DFT results

Crystal & Space group & System & Method & Remark & Result \\
\hline
RbCrI3 & C2/m, monoclinic & ferromagnetic (001) planes stacked antiferromagnetically & HSE06 hybrid DFT & - & largest local magnetic moment (spin contribution) 3.698 μ_B \\
VHf3S7Se & P3m1, trigonal & - & HSE12s & - & largest local magnetic moment (spin contribution) 1.291 μ_B \\
CrTi2SiC4 & P3m1, trigonal & - & HSE12s & - & largest local magnetic moment (spin contribution) 2.492 μ_B \\
LaSm3N4 & Pm-3m, cubic & -3.6% [110] uniaxial strain, lateral dimensions fixed & HISS & - & largest local magnetic moment (spin contribution) 4.942 μ_B \\
CaMo2O4 & I41/amd & - & DFT (PBEsol) & - & largest local magnetic moment (spin contribution) 1.462 μ_B \\
MnReIr8 & P4/m, tetragonal & parallel spin configuration & AM05 & - & largest local magnetic moment (spin contribution) 2.368 μ_B \\
Ca2CrO3Br & P4/nmm, tetragonal & - & HISS & not the ground state & largest local magnetic moment (spin contribution) 2.486 μ_B \\
Cs2KTbCl6 & P4/mmm, tetragonal & P4/mmm configuration, 67% heteroatomic pairs & TASK & - & largest local magnetic moment (spin contribution) 5.786 μ_B \\
Mg2RuFeO6 & R3 & R3 order with 77% unlike pairs & DFT (PBEsol) & doubtful & largest local magnetic moment (spin contribution) 3.501 μ_B; relative energy taking the R3 atomic ordering with 100% unlike-species pairs as zero 7.069 meV/atom \\
PrAlH6 & R-3m, rhombohedral & - & sX-LDA & - & largest local magnetic moment (spin contribution) 1.909 μ_B \\
Re3Se2Te4 & P-6m2 & - & HSEsol & - & largest local magnetic moment (spin contribution) 1.084 μ_B \\
C4H16Cl4FeN2 & P21/c, monoclinic & under 0.5 GPa pressure & rVV10 & - & largest local magnetic moment (spin contribution) 3.356 μ_B \\
Y3Fe2B2N3 & I4/mmm, tetragonal & ferromagnetic (101) planes stacked antiferromagnetically & HSE06 hybrid DFT & - & largest local magnetic moment (spin contribution) 2.162 μ_B \\
PbCo2F6 & P-31m, trigonal & - & r2SCAN+SOC & - & largest local magnetic moment (spin contribution) 2.758 μ_B; maximum magnitude of the site-projected orbital moment 0.088 μ_B \\
Ba2UNiO6 & Fm-3m & - & DSH & - & largest local magnetic moment (spin contribution) 1.809 μ_B \\
CoIn2SiO6 & R3, rhombohedral & - & HSE06 hybrid DFT & - & largest local magnetic moment (spin contribution) 2.722 μ_B \\